First-principles data

With DFT-r2SCAN, we obtain for the tantalum manganese boride TaMnB2 [Amm2, #38] (biaxially strained by -0.75% in the (010) plane) a magnetic moment per atom of 0.6 Bohr magnetons per atom.

With DFT-PBE, we obtain for the vanadium platinum selenide VPtSe4 [P2/m, #10] a magnetic moment per atom of 0.2 Bohr magnetons per atom.

With DFT-r2SCAN, we obtain for the manganese mercury telluride Mn2HgTe3 [I-4m2, #119] (remark: not the ground state) a magnetic moment per atom of 1.7 Bohr magnetons per atom.

Calculations on the calcium lanthanum iron oxide Ca2LaFeO6 [R-3, #148] with PBE+U yield a magnetic moment per atom of 0.3 Bohr magnetons per atom.

With PBE+U, we obtain for the vanadium tin oxide VSn3O8 [P2, #3] a magnetic moment per atom of 0.1 Bohr magnetons per atom.

Calculations on the tungsten vanadium oxide WVO4 [Cmmm, #65] ([100] axis strained uniaxially by -2.4%) with DFT-PBE yield a magnetic moment per atom of 0.4 Bohr magnetons per atom.

With DFT-PBE, we obtain for the chromium aluminum arsenide Cr2AlAs [P2_1, #4] (biaxially strained by +3% in the (100) plane) (remark: doubtful) a magnetic moment per atom of 0.3 Bohr magnetons per atom.

Calculations on the iron nickel germanide FeNi2Ge [P4/mmm, #123] (biaxially strained by -1% in the (001) plane) with DFT (LDA) (remark: not the ground state) yield a magnetic moment per atom of 0.6 Bohr magnetons per atom.

Calculations on V3Mn3Sn2 intermetallic [Pm, #6] with DFT (LDA) yield a magnetic moment per atom of 0.3 Bohr magnetons per atom.

With LDA (VWN), we obtain for the yttrium manganese aluminum antimonide Y2Mn2AlSb [Amm2, #38] a magnetic moment per atom of 0.8 Bohr magnetons per atom.

With revPBE, we obtain for the lanthanum titanium iron oxide La2TiFeO6 [P4/mmm, #123] (same cell size and shape as La2TiScO6) a magnetic moment per atom of 0.3 Bohr magnetons per atom.

With DFT-PBEsol, we obtain for MgCrPBr [Pmm2, #25] (+3% [010]/[001] shear strain) a magnetic moment per atom of 1.0 Bohr magnetons per atom.